1. amorphous CuCaB alloy (atomic ratio Cu:Ca:B = 56:32:12): r2SCAN (remark: a learned potential made the glass; not converged) S(300 K) -0.4 uV/K
2. amorphous WSi alloy (atomic ratio W:Si = 64:36): r2SCAN (remark: a learned potential made the glass; not converged) S(300 K) -3.7 uV/K
3. amorphous W56N39Si5: r2SCAN (remark: a learned potential made the glass; not converged) S(300 K) -1.6 uV/K
4. amorphous ZrCuAl alloy (atomic ratio Zr:Cu:Al = 67:28:5): r2SCAN (remark: a learned potential made the glass; not converged) S(300 K) 2.8 uV/K
5. amorphous Ni4W3B2P alloy: r2SCAN (remark: a learned potential made the glass; not converged) S(300 K) -0.2 uV/K
6. a-W5SiB4: r2SCAN (remark: a learned potential made the glass; not converged) S(300 K) -0.5 uV/K
7. amorphous TaMoNi alloy (atomic ratio Ta:Mo:Ni = 76:19:5): r2SCAN (remark: a learned potential made the glass; some cells are partly ordered; not converged) S(300 K) 3.7 uV/K
8. amorphous W59Cu29Al12: r2SCAN (remark: a learned potential made the glass; some cells are partly ordered; not converged) S(300 K) -0.4 uV/K
9. amorphous ZrB alloy (atomic ratio Zr:B = 62:38): r2SCAN (remark: a learned potential made the glass; not converged) S(300 K) -0.5 uV/K
10. amorphous NiMo alloy (atomic ratio Ni:Mo = 55:45): r2SCAN (remark: a learned potential made the glass; not converged) S(300 K) 1.3 uV/K
11. amorphous WMo alloy (atomic ratio W:Mo = 64:36): r2SCAN (remark: a learned potential made the glass; some cells are partly ordered; not converged) S(300 K) -1.3 uV/K
12. amorphous ZrWCuSi alloy (atomic ratio Zr:W:Cu:Si = 65:14:12:9): r2SCAN (remark: a learned potential made the glass; not converged) S(300 K) 1.4 uV/K